| Crystal | Symmetry | Method | Formation energy per atom [eV atom⁻¹] |
|---|---|---|---|
| 2H-VS2 | P63/mmc | r2SCAN+rVV10 | -1.05 |
| Ni₂Ga₂O₅ | P4/mmm | r2SCAN+U | -1.39 |